Calculated properties

Task: estimate the HSE06 hybrid DFT result for substitutional Eu on the La site (Eu_La) in orthorhombic lanthanum orthotantalate (remark: The perfect crystal gains by a distortion that a defect or a carrier set off in another calculation, so it is probably unstable at 0 K, and these numbers are for the undistorted form).
Answer: zero phonon line (hole capture at charge -1) 3.72 eV, relaxation energy (hole capture at charge -1) 1.11 eV, mean phonon energy (hole capture at charge -1) 54 meV, lower bound on the Huang Rhys factor (hole capture at charge -1) 20.5, classical barrier to nonradiative capture (hole capture at charge -1) 1.52 eV and emission peak if radiative (hole capture at charge -1) 2.60 eV

Q: What does r2SCAN meta-GGA give for the (101) surface of BaAl2O4 in P212121 (ending in Ba4O4 over O, from the bulk band edges)?
A: The ionization potential is 5.06 eV.